Computed values

At the HSE06 ΔSCF on r2SCAN+rVV10 geometries level, a surface Al atom (bonded to 6 O; 0.7 Å below the adsorbate-free surface's top heavy atom) beside reacted SiMeCl3 (split into CH3Cl2Si (on Al and O) and Cl (on Al)) on bare, unpassivated (0001) surface of the α polymorph of Al₂O₃ (coverage 0.73 per nm²) (remark: its lab check passed, but had no case like this; other products may be lower) shows an Al 2p3/2 binding energy shift relative to the substrate peak of 0.16 eV.